DFT results

## amorphous InGaZnO4 (cooled at 3 K/ps), O atom (bonded to 1 In, 2 Ga and 1 Zn; 3.74 Å from the defect) at an O vacancy holding one H (charge -1; as H on metal; the missing O was bonded to 3 In; nearest metals In at 1.6 Å, In at 2.1 Å, In at 2.2 Å, Ga at 2.9 Å and Ga at 3.5 Å)
LAK on r2SCAN geometries results
remark: such values missed their lab check; a learned potential made the glass; metals trap two of the electrons, and in HSE06 such forms are almost never as stable as charge +1
quadrupole coupling C_Q of ¹⁷O: -2.21 MHz